Simulation summary

When vanadium substituting for Al in tetragonal Pt<sub>3</sub>Al in P4/mbm (1/8 substitution) is calculated with PBEsol+DMFT, the largest local d moment surviving at long times in the paramagnet is 0.126 μ_B and the maximum short-time (τ = 0) d-shell moment is 1.834 μ_B. We ran PBEsol+DMFT on Ru substituting for Fe in FeIr2 in P-3m1 (1 in 9) and found that its largest local d moment surviving at long times in the paramagnet is 1.788 μ_B and its maximum short-time (τ = 0) d-shell moment is 2.413 μ_B. When a sheet of VTe<sub>2</sub> (vanadium ditelluride) in R3m (1 ML) is calculated with PBEsol+DMFT, the largest local d moment surviving at long times in the paramagnet is 0.839 μ_B, the maximum short-time (τ = 0) d-shell moment is 2.012 μ_B and the quasiparticle mass enhancement factor m*/m<sub>b</sub> is 1.918. When Ga substituting for Al in MnAlF<sub>5</sub> in Cmcm (1/6 substitution) is calculated with PBEsol+DMFT, the largest local d moment surviving at long times in the paramagnet is 4.925 μ_B and the maximum short-time (τ = 0) d-shell moment is 4.932 μ_B. We ran PBEsol+DMFT on TaMn<sub>3</sub> in P3m1 (remark: not the ground state) and found that its largest local d moment surviving at long times in the paramagnet is 2.805 μ_B and its maximum short-time (τ = 0) d-shell moment is 3.186 μ_B. We ran PBEsol+DMFT on a (100)-oriented LuFe<sub>4</sub>Ge<sub>2</sub> surface in P4<sub>2</sub>/mnm (3.5 Å slab) and found that its largest local d moment surviving at long times in the paramagnet is 2.243 μ_B and its maximum short-time (τ = 0) d-shell moment is 2.591 μ_B. When Ti<sub>3</sub>InS<sub>6</sub> in R-3 is calculated with PBEsol+DMFT, the largest local d moment surviving at long times in the paramagnet is 0.141 μ_B, the maximum short-time (τ = 0) d-shell moment is 1.481 μ_B and the quasiparticle mass enhancement factor m*/m<sub>b</sub> is 1.156. When WCrFeAl in F-43m is calculated with PBEsol+DMFT, the largest local d moment surviving at long times in the paramagnet is 0.593 μ_B, the maximum short-time (τ = 0) d-shell moment is 1.928 μ_B and the quasiparticle mass enhancement factor m*/m<sub>b</sub> is 1.482. When a (101)-oriented Fe<sub>5</sub>CoNi<sub>4</sub> surface in P4/m (8.9 Å slab) is calculated with PBEsol+DMFT, the largest local d moment surviving at long times in the paramagnet is 2.781 μ_B and the maximum short-time (τ = 0) d-shell moment is 2.902 μ_B. When a (10-10)-oriented Cr<sub>3</sub>Fe<sub>3</sub>GeAs<sub>2</sub> surface in P-62m (5.1 Å slab) is calculated with PBEsol+DMFT, the largest local d moment surviving at long times in the paramagnet is 3.780 μ_B and the maximum short-time (τ = 0) d-shell moment is 3.961 μ_B. We ran PBEsol+DMFT on Hf<sub>2</sub>TiGa<sub>2</sub> in P4/mbm and found that its largest local d moment surviving at long times in the paramagnet is 0.628 μ_B and its maximum short-time (τ = 0) d-shell moment is 1.699 μ_B. We ran PBEsol+DMFT on a (100) film of LaPdGe2Si (about 11 Å thick (on the ordered crystal's own axes)) and found that its largest local d moment surviving at long times in the paramagnet is 0.012 μ_B, its maximum short-time (τ = 0) d-shell moment is 0.782 μ_B and its quasiparticle mass enhancement factor m*/m<sub>b</sub> is 1.004.